DFT results

Zr-Pd-Bi compound ZrPd12Bi3 (space group P4/mmm) by r²SCAN → plasma energy 3.06 eV, rms electron group velocity at EF 2.78 ×10⁵ m/s, λ × ρ0 17.2 ×10⁻¹⁶ Ω m², lowest Drude plasma frequency 2.19 eV, maximum Drude plasma frequency 3.42 eV, best-axis ρλ 14.4 ×10⁻¹⁶ Ω m²
Ti-V-Al compound Ti3V2Al3 (space group Immm) by r²SCAN → calculated band gap 0.00 eV